Calculated properties

Task: estimate the r²SCAN+rVV10 result for V adatom on freestanding h-BN (monolayer) with a four-atom pore, made by removing one N and its three neighbours, with each of the 6 rim atoms capped by a single H (at the transition state for passing through).
Answer: shortest V-H distance 2.19 Å